Computed values

TiNiCu2 [I4/mmm] by DFT-r2SCAN => average energy of a set of vacancies 1.34 eV
ScCoSi [Pnma, orthorhombic] by DFT-r2SCAN => average energy of a set of vacancies 2.43 eV